Calculated properties

PBEsol+D3 predicts that zinc-blende InP in F-43m (+4.5% shear strain between [001] and [110]) has a hole mass (harmonic mean over directions) of 0.131 m_e, an energy relative to the unstrained cell of 6.823 meV/atom and a shear stress of 1.915 GPa. Experiment gives unstrained InP (F-43m) a hole mass of 0.64 m_e (weighted average).

PET-OMAD-S+D3(BJ) (machine-learned potential) gives bismuthinite (Bi₂S₃) (-1.5% biaxial strain in the (100) plane) an energy relative to the unstrained cell of 3.353 meV/atom and a mean in-plane stress, positive in tension of -1.596 GPa.

RPA@r²SCAN gives Ag1 Cr1 Hf2 in P4/mmm, no. 123 a formation energy of 0.04 eV per atom.

r²SCAN predicts that Ag1 Cd1 Cr4 Se8 in F4̄3m, no. 216 has a formation energy of -0.74 eV per atom.

mBEEF gives Pb1 S4 Sr3 in P4/mmm, no. 123 an electron effective mass of 0.25 electron masses.

rVV10 gives TaMo3Se6Te2 in Cm (+2% uniaxial strain along [100]) a density of states within about 0.4 eV of the Fermi level of 0.425 states/eV per atom, an energy relative to the unstrained cell of 1.178 meV/atom and a uniaxial stress, positive in tension of 0.754 GPa.

HSE gives Nb2MoPt in P4/mmm a density of states within about 0.2 eV of the Fermi level of 0.680 states/eV per atom and a mean Fermi velocity of 5.198 10⁵ m/s.

GGA-PBEsol predicts that a 2D sheet of As1 O6 Sb1 U1 (remark: doubtful) has an electron affinity of 4.15 eV.

r²SCAN gives Al1 O1 in Imm2, no. 44 a hole mass (harmonic mean over directions) of 1.377 m_e.

r²SCAN gives Al2 As1 P1 in P3m1, no. 156 a density of 3.065 g/cm³, a mean distance to the nearest neighbour of 2.400 Å, a lattice constant a of 3.932 Å, a lattice constant c of 12.93 Å and a mean distance from the Al site to its 4 nearest neighbours of 2.414 Å.

r²SCAN gives N3 Sc2 Ti1 in Cmmm, no. 65 a volume of 10.7 Å³ per atom.

SG4 predicts that C2 N1 O1 Zr4 in R3̄m, no. 166 has a volume of 12.3 Å³ per atom.

r²SCAN predicts that Au3 Pd1 Sb6 in P3m1, no. 156 has a formation energy of -0.01 eV per atom.

r²SCAN+D3(BJ) predicts that C₁₆H₄Br₄N₄ in P1̄, no. 2 has a theoretical smallest direct gap of 1.647 eV.

GGA-PBEsol gives Hf3 N4 Nb1 in Pmmm, no. 47 a volume of 11.1 Å³ per atom.

r²SCAN+rVV10 gives Ge2 Se1 Sn2 Te3 in Pm, no. 6 (+0.8% uniaxial strain along [010]) an energy relative to the unstrained cell of 0.240 meV/atom and a uniaxial stress, positive in tension of 0.339 GPa.

GGA-PBEsol predicts that YbPt3B2 in P6/mmm (remark: doubtful: two programs disagree under PBEsol) has a formation energy of -0.55 eV per atom.

RPA@PBEsol predicts that Co3 Fe1 Si2 in Cm, no. 8 (Cm order with 53% unlike pairs) (remark: doubtful: it includes the strain energy of another functional's geometry) has an energy relative to the C2/m order with 47% unlike pairs of 49.05 meV/atom.

PET-OMAD-S+D3(BJ) (machine-learned potential) gives Ag1 Cd2 In1 Se4 in I4̄2m, no. 121 a volume of 26.8 Å³ per atom.

GGA-PBEsol predicts that Ba1 O8 Sr1 Te2 in P3̄m1, no. 164 has a formation energy of -1.71 eV per atom.

PET-OMat-S (machine-learned potential) gives Hf2CN in Pmm2 a volume of 12.1 Å³ per atom.

GGA-PBEsol gives Cd1 Pb2 S2 Se1 in C2/m, no. 12 (remark: doubtful: the gap is so narrow that the bands may be inverted) an electron effective mass of 0.18 electron masses.

r²SCAN gives N2 Ni3 in R3̄c, no. 167 a density of states within about 0.2 eV of the Fermi level of 1.052 states/eV per atom.

HSE gives Pb3Be2S5 in I4/mmm a density of 5.855 g/cm³, a mean distance to the nearest neighbour of 2.312 Å, a lattice constant a of 4.138 Å, a lattice constant c of 26.50 Å and a mean distance from the Be site to its 6 nearest neighbours of 2.634 Å.